DFT results

* 2H-SiGe, (11-20) surface plane, d_slab = 3.9 Å, hydrogen termination: DFT (LDA) EA 2.68 eV
* hafnium oxide (HfO2), (100) thin film, ca. 7 Å thick: DFT-PBE EA 2.04 eV
* trigonal Zn3MgO4 (P3m1, No. 156), (11-20) surface plane, 4.9-Å-thick slab: HSE06@PBE EA 3.66 eV
* monoclinic NbS2Cl2 (C2/m, No. 12), isolated sheet, 2 ML: DFT-PBE EA 4.02 eV
* Al2O3, (0001) film, about 9 Å thick, with In for the outermost Al: HSE06@PBE EA 2.20 eV
* cuprite cuprous oxide, (1 1 1) surface plane, 4.9-Å-thick slab: vdW-DF2 EA 4.93 eV; vs experimental value: Cu2O (cuprite, Pn-3m): electron affinity 3.1 eV (300 K, approximate)
* rhombohedral Sb2Se2Te (R-3m, No. 166), isolated sheet, 2 ML: PBE+D3 EA 4.75 eV
* B4P3N, isolated sheet: hybrid DFT (HSE06) EA 3.49 eV
* Sb2SSeTe, neutral vacant tellurium site (3-fold site) in a sheet, 20-atom host supercell: PBE0@PBE (remark: doubtful) EA 4.05 eV
* monoclinic PtHfS4 (P2/m, No. 10), isolated sheet, 3 ML: DFT-PBEsol (remark: doubtful: the cells may differ in a second way, such as a distortion that only some of them made, so their differences needn't come from the stated change) EA 5.29 eV
* SnGeSe4, isolated sheet: HSEsol EA 5.55 eV
* orthorhombic MgGeN2 (Pna21), (010) surface, 13.3 Å film: DFT (LDA) EA 3.74 eV